Computed values

## SnO₂ (#227), (001) surface, 8.9 Å slab
rigid-ion Morse (force field) results
surface energy: 1.3 J/m²